Calculated properties

Task: estimate the MACE-MPA-0 (machine-learned potential) result for Ti2Zr2N3 [C2/m].
Answer: volume 12.3 Å³/atom

Task: estimate the DFT-PBEsol result for CuLuSi [P63mc] (+1% biaxial strain parallel to (0001)).
Answer: density of states within about 0.2 eV of the Fermi level 0.181 states/eV per atom, energy relative to the unstrained cell 2.265 meV/atom and mean in-plane stress, positive in tension 2.158 GPa

Q: What does PET-OMat-S+D3(BJ) (machine-learned potential) give for ilmenite-type ZnSnO3 [R-3]?
A: The volume is 11.7 Å³/atom.

Task: estimate the DFT (r2SCAN) result for ZnHg3TeSe3 [Cm].
Answer: formation energy -0.36 eV/atom